DFT results

Task: estimate the transition-state theory with Eckart tunneling on r2SCAN-D4//ωB97X-D3(BJ) result for the gas-phase reaction Ru(chd)(CO)2 + Si(CH3)(OSiH3)3 → Ru(Si(OSiH3)3)(CH3)(chd)(CO)2 (second reactant: a molecular model of a methyl; surface modeled: a low-k organosilicate; chd: 1,3-cyclohexadiene) (remark: not checked against measurements).
Answer: log10 rate constant (cm3 molecule-1 s-1, 100 °C, high-P limit) -23.2, log10 rate constant (cm3 molecule-1 s-1, 200 °C, high-P limit) -21.9, log10 rate constant (cm3 molecule-1 s-1, 300 °C, high-P limit) -21.1 and log10 rate constant (cm3 molecule-1 s-1, 400 °C, high-P limit) -20.4

Task: estimate the ωB97M-V//ωB97X-D3(BJ) result for the initial complex formed between Co(CO)₃ and SiH₂Cl₂ in the gas phase before the oxidative-addition step that yields Co(SiH₂Cl)Cl(CO)₃ (spin multiplicity 2) (remark: not checked against measurements).
Answer: 298 K enthalpy referenced to the isolated reactants -59.0 kJ mol⁻¹

Task: estimate the r2SCAN+rVV10 result for the etch step (*Ge)(*GeH)2GeH + H2(g) → (*Ge)(*GeH)GeH2 + *GeH2 (H2 breaking the Ge-Ge chain bond) on Ge(110), with one H on each top Ge atom (1.36 nm² cell).
Answer: zero-point vibrational energy (ZPVE) correction to the barrier height from the adsorbed state 0.00 eV, ZPE correction to the transition-state energy relative to the separated reactants 0.04 eV, zero-point energy correction to the adsorption energy prior to reaction 0.03 eV and ZPE(product) − ZPE(separated reactants) 0.14 eV

Task: estimate the binary-encounter-Bethe (BEB) theory on Hartree-Fock orbitals with an ωB97M-V threshold result for gaseous BCl(NH3) (name: amminechloroboron) (remark: not checked against measurements).
Answer: σ_ion (total, electron impact, 50 eV) 8.70 Å², σ_ion (total, electron impact, 70 eV) 8.92 Å², σ_ion (total, electron impact, 100 eV) 8.46 Å², σ_ion (total, electron impact, 200 eV) 6.49 Å², σ_ion (total, electron impact, 500 eV) 3.71 Å² and σ_ion (total, electron impact, 1000 eV) 2.23 Å²

Q: What does rev-vdW-DF2 give for an ordered monolayer of the thiol C8H18S (R-SH → RS* + H*, R = octyl, H* on a surface anion) on clean α-Al₂O₃(0001) surface (molecules packed at 3.41 per nm², 2 to a cell) (remark: this kind of calculation missed its lab check; such changes were mostly too negative)?
A: The ΔWF upon coating (vacuum-level offset, band bending not included) is 0.98 eV.

Q: What does r2SCAN ΔSCF on r2SCAN+rVV10 geometries give for a surface Al atom (bonded to 6 Ru and 3 Al, and to 2 C and Co of the adsorbate; 0.2 Å below the adsorbate-free surface's top heavy atom) beside intact adsorbed dicobalt hexacarbonyl tert-butylacetylene on bare RuAl(110) (coverage 1.00 per nm²) (remark: its lab check passed, but had no case like this; its calibration, in a metal, may not carry over; at best metastable, as a reacted form is lower)?
A: The Fermi-referenced Al 2p3/2 XPS binding energy calibrated to a single measured peak is 72.32 eV.

Task: estimate the PBEsol on r2SCAN geometries result for 1/2[1-10](111) slip in NiSi₂ [No. 225] (1.55 Å between the planes across the cut, 3% out-of-plane compressive strain, constant-stress enthalpy including the work done against the normal load) (remark: not checked against measurements).
Answer: γ_usf with in-plane atomic positions held fixed and relaxation along the plane normal 1493 mJ/m²

Task: estimate the DFT (r2SCAN) result for a Zn atom (bonded to 4 O; 3.61 Å from the defect) at an O vacancy (charge 0; the missing O was bonded to 1 In and 3 Zn; nearest metals Zn at 1.4 Å, Zn at 1.8 Å, In at 2.0 Å, Zn at 2.5 Å and Zn at 3.1 Å) in a-InZnO (In:Zn = 1:3) (remark: not checked against measurements; a learned potential made the glass; the structure isn't a minimum in HSE06; with the core hole its sign may differ).
Answer: Zn 1s binding energy shift in the initial-state approximation, relative to the Zn mean in the pristine film 0.06 eV and initial-state zinc 1s core-electron binding energy minus that of the same atom without the defect 0.30 eV

Q: What does LAK on r2SCAN geometries give for an O atom (bonded to 2 Ga; 2.90 Å from the defect) at an O vacancy (charge 0; the missing O was bonded to 1 In, 1 Ga and 1 Zn; nearest metals Ga at 1.5 Å, Zn at 1.7 Å, In at 2.3 Å, Zn at 3.0 Å and Zn at 3.2 Å) in reduced-density amorphous InGaZnO₄ (ρ = 5.24 g cm⁻³) (remark: such values missed their lab check; a learned potential made the glass; the structure isn't a minimum in HSE06)?
A: The C_Q (e²qQ/h) of ¹⁷O is 4.31 MHz.

Task: estimate the DFT (r2SCAN) result for a Ga atom (neighbours O at 1.86, 1.87 and 1.88 Å; H at 1.56 Å; nearest metal In at 3.07 Å; 1.56 Å from the defect) at an O vacancy holding two H (charge 0; as two H on metals; the missing O was bonded to 2 In and 2 Ga; nearest metals Ga at 1.7 Å, Ga at 2.2 Å, In at 2.4 Å, In at 2.4 Å and Zn at 3.6 Å) in a-In–Ga–Zn–O with cation ratio In:Ga:Zn = 4:2:3 (remark: such values missed their lab check; a learned potential made the glass; the sign means little, as η is near 1).
Answer: gallium-71 quadrupolar coupling C_Q -19.3 MHz and EFG asymmetry parameter η 0.96

Q: What does DFT (r2SCAN) give for an O atom (neighbours Ga at 1.84 Å (which has 4 O), Zn at 1.95 Å (4 O), Zn at 1.95 Å (4 O), Zn at 2.41 Å (4 O); 2.58 Å from the defect) at an O vacancy holding one H (charge +1; as H on metal; the missing O was bonded to 1 In and 2 Zn; nearest metals Zn at 1.8 Å, Zn at 1.9 Å, In at 2.8 Å, Zn at 2.8 Å and Zn at 3.3 Å) in amorphous In-Ga-Zn oxide (In:Ga:Zn = 1:1:2) (remark: such values missed their lab check; a learned potential made the glass)?
A: The C_Q (e²qQ/h) of ¹⁷O is 3.50 MHz and the EFG asymmetry parameter η is 0.58.

Q: What does PBEsol (partly with r2SCAN force constants) + T-matrix and Boltzmann transport give for a W atom occupying a C lattice site in beta-SiC (defect charge +2, W in a relaxed off-site position, scattering by free carriers excluded) (remark: the same calculation in r2SCAN missed its lab check on dopants that give free carriers; the defect's scattering is probably a little low; may not be converged in the phonon mesh; rough, as it's largely extrapolated to long waves; from a small supercell, whose images affect the defect strongly)?
A: The phonon heat conductivity for 1 × 10²¹ defects per cubic centimeter at 300 K is 32.9 W/mK.